{"compound": "Sn2SiGe3", "space_group": "#156", "system": "neutral Ge antisite on the Si site, periodic cell with 24 atoms", "method": "GGA-PBEsol", "average outward displacement of the defect's nearest neighbors [Å]": 0.040, "maximum displacement of a host atom from its unrelaxed position [Å]": 0.044}
{"compound": "AuBe", "space_group": "#198", "system": "neutral missing Be atom, periodic cell with 32 atoms", "method": "GGA-PBEsol", "average outward displacement of the defect's nearest neighbors [Å]": -0.012, "maximum displacement of a host atom from its unrelaxed position [Å]": 0.047}
{"compound": "α-Si3N4", "system": "neutral missing Si atom (site 2 of 2), periodic cell with 28 atoms", "method": "GGA-PBEsol", "average outward displacement of the defect's nearest neighbors [Å]": 0.119, "maximum displacement of a host atom from its unrelaxed position [Å]": 0.278}
{"compound": "L12 Mg3Sn", "system": "neutral Sn antisite on the Mg site, periodic cell with 32 atoms", "method": "r²SCAN", "average outward displacement of the defect's nearest neighbors [Å]": 0.032, "maximum displacement of a host atom from its unrelaxed position [Å]": 0.093}
{"compound": "In2AlP3", "space_group": "#156", "system": "neutral missing P atom (next to 4 In), periodic cell with 24 atoms", "method": "r²SCAN", "average outward displacement of the defect's nearest neighbors [Å]": -0.215, "maximum displacement of a host atom from its unrelaxed position [Å]": 0.454}
{"compound": "GaAl2P2As", "space_group": "#156", "system": "neutral As antisite on the Ga site, periodic cell with 24 atoms", "method": "GGA-PBEsol", "average outward displacement of the defect's nearest neighbors [Å]": 0.117, "maximum displacement of a host atom from its unrelaxed position [Å]": 0.119}
{"compound": "GeSi5C6", "space_group": "#156", "system": "neutral missing Si atom (site 3 of 5), periodic cell with 48 atoms", "method": "r²SCAN", "average outward displacement of the defect's nearest neighbors [Å]": 0.271, "maximum displacement of a host atom from its unrelaxed position [Å]": 0.325}
{"compound": "Sc2MnSe4", "space_group": "Fd-3m", "system": "neutral Mn vacancy, 28-atom cell", "method": "GGA-PBE", "average outward displacement of the defect's nearest neighbors [Å]": 0.011, "maximum displacement of a host atom from its unrelaxed position [Å]": 0.104}